crystal, symmetry, theory, result
mercury zinc telluride HgZn2Te3, No. 44, Stillinger-Weber (force field), Hill shear modulus 17.77 GPa; aggregate Young's modulus Y (VRH) 47.48 GPa; Poisson's ratio (Voigt–Reuss–Hill average) 0.336; polycrystalline longitudinal elastic wave velocity vl 3.308 km/s; transverse elastic wave velocity in the polycrystal 1.644 km/s; ΘD (elastic) 176.7 K
cadmium strontium calcium oxide CdSr2Ca2O5, No. 8, SevenNet-l3i5 (machine-learned potential), Hill shear modulus 50.28 GPa; aggregate Young's modulus Y (VRH) 127.8 GPa; maximum zone-centre vibrational frequency of the computational cell 438.9 cm⁻¹; mixing energy relative to CdSr4O5 and CdCa4O5 in the C2/m structure 18.07 meV per atom; Poisson's ratio (Voigt–Reuss–Hill average) 0.271; polycrystalline longitudinal elastic wave velocity vl 5.759 km/s
AgBC4P4, No. 215, DFT-r2SCAN, Hill shear modulus 2.10 GPa; aggregate Young's modulus Y (VRH) 6.16 GPa; elastic stiffness coefficient c11 31.39 GPa; elastic stiffness coefficient c12 28.20 GPa; elastic stiffness coefficient c44 2.54 GPa; Poisson's ratio (Voigt–Reuss–Hill average) 0.465
In2Al3GaAs4Sb2, No. 1, PET-OMAD-S (machine-learned potential), Hill shear modulus 28.53 GPa; aggregate Young's modulus Y (VRH) 73.14 GPa; maximum zone-centre vibrational frequency of the computational cell 342.4 cm⁻¹; mixing energy relative to InAl2As2Sb and InGa2As2Sb in the Cm structure -2.197 meV per atom; Poisson's ratio (Voigt–Reuss–Hill average) 0.282; Vickers hardness HV from an empirical formula 4.309 GPa
Sc3RuGa2Zn3, P-62m, PET-MAD-S 1.6 (machine-learned potential), Hill shear modulus 42.42 GPa; aggregate Young's modulus Y (VRH) 108.9 GPa; elastic stiffness coefficient c11 124.2 GPa; elastic stiffness coefficient c12 53.06 GPa; elastic stiffness coefficient c13 66.32 GPa; elastic stiffness coefficient c33 138.5 GPa
titanium tin antimonide Ti6SnSb2, No. 189, PET-OMAD-S (machine-learned potential), Hill shear modulus 34.76 GPa; aggregate Young's modulus Y (VRH) 94.59 GPa; elastic stiffness coefficient c11 170.3 GPa; elastic stiffness coefficient c12 92.66 GPa; elastic stiffness coefficient c13 102.4 GPa; elastic stiffness coefficient c33 111.8 GPa
lithium strontium oxide Li2SrO2, No. 164, DFT (LDA), Hill shear modulus 59.54 GPa; aggregate Young's modulus Y (VRH) 146.8 GPa; elastic stiffness coefficient c11 150.5 GPa; elastic stiffness coefficient c12 47.07 GPa; elastic stiffness coefficient c13 60.19 GPa; elastic stiffness coefficient c33 199.2 GPa
Co2Pt3NiCuAu, No. 2, EAM (force field), Hill shear modulus 52.73 GPa; aggregate Young's modulus Y (VRH) 145.7 GPa; maximum zone-centre vibrational frequency of the computational cell 268.4 cm⁻¹; mixing energy relative to Co2Pt3NiCu2 and Co2Pt3NiAu2 in the C2/m structure -6.987 meV per atom; Poisson's ratio (Voigt–Reuss–Hill average) 0.382; polycrystalline longitudinal elastic wave velocity vl 4.121 km/s
intermetallic TaMo3W2Al2, No. 107, MACE-MPA-0 (machine-learned potential), Hill shear modulus 72.67 GPa; aggregate Young's modulus Y (VRH) 194.4 GPa; maximum zone-centre vibrational frequency of the computational cell 307.9 cm⁻¹; mixing energy relative to Ta2WAl and Mo2WAl in the P4/mmm structure -5.658 meV per atom; Poisson's ratio (Voigt–Reuss–Hill average) 0.338; polycrystalline longitudinal elastic wave velocity vl 5.028 km/s
intermetallic Ba3CuIn, No. 12, PET-OMAD-S (machine-learned potential), Hill shear modulus 7.33 GPa; aggregate Young's modulus Y (VRH) 18.47 GPa; Poisson's ratio (Voigt–Reuss–Hill average) 0.260; polycrystalline longitudinal elastic wave velocity vl 2.130 km/s; transverse elastic wave velocity in the polycrystal 1.213 km/s; ΘD (elastic) 118.0 K
Mg4Ag5AuInHg, No. 10, PET-MAD-S 1.6 (machine-learned potential), Hill shear modulus 20.46 GPa; aggregate Young's modulus Y (VRH) 55.93 GPa; maximum zone-centre vibrational frequency of the computational cell 238.9 cm⁻¹; mixing energy relative to Mg4Ag6InHg and Mg4Au6InHg in the P2/m structure -4.553 meV per atom; Poisson's ratio (Voigt–Reuss–Hill average) 0.367; polycrystalline longitudinal elastic wave velocity vl 3.346 km/s
Pb6Se5Te, No. 12, PET-OMat-S (machine-learned potential), Hill shear modulus 21.56 GPa; aggregate Young's modulus Y (VRH) 55.41 GPa; Poisson's ratio (Voigt–Reuss–Hill average) 0.285; polycrystalline longitudinal elastic wave velocity vl 3.011 km/s; transverse elastic wave velocity in the polycrystal 1.651 km/s; ΘD (elastic) 174.7 K